Computed values

## In-Ga-Zn oxide (amorphous, 4:1:1 metal atomic ratio), O atom (of a hydroxyl; neighbours In at 2.04 Å (which has 6 O), In at 2.10 Å (6 O); H at 1.025 Å; 1.02 Å from the defect) at interstitial H (charge -1; as a hydroxyl; nearest metals Zn at 2.5 Å, In at 2.5 Å, In at 2.7 Å, In at 2.8 Å and In at 3.0 Å)
r2SCAN results
remark: not checked against measurements; a learned potential made the glass; metals trap two of the electrons, and in HSE06 such forms are almost never as stable as charge +1; includes a lasting rearrangement of the glass; without the cell's charged background, about 0.2 eV higher per unit of positive charge; with the core hole its sign may differ
initial-state O 1s core-level binding energy shift relative to the O average in the defect-free film: -0.05 eV
initial-state contribution to the O 1s binding energy shift, referenced to the same atom with no defect present: 0.26 eV